compound; system; theory; remark; surface-normal component of the infrared intensity per cell [km/mol]
α-cristobalite SiO2(101) with 4.9 single silanols per nm²; "band of the antisymmetric C-H stretch of CH3 bonded to N (the higher in wavenumber of 2 such; 5 modes per cell) at the reacting site after the step O-SiMe3* + Sn(NMe2)4 → O-Sn(NMe2)3* + SiMe3(NMe2) (earlier: SiMe3(NMe2) binds at O-H and loses NMe2 as HNMe2), 1.6 nm² cell"; rev-vdW-DF2; "not checked against measurements; the product may have lower forms"; 6.5
hydroxylated α-Al2O3(0001) with a bridging OH density of 15.3 nm⁻²; band of the Mo-Cl stretch of Cl bonded to Mo (3 modes per cell) at the reacting site after the step O-H* + MoCl5 → O-MoCl4* + HCl, computational cell 1.4 nm² in area; rev-vdW-DF2; "not checked against measurements; the product may have lower forms; less sure, as it couples to atoms that were held"; 27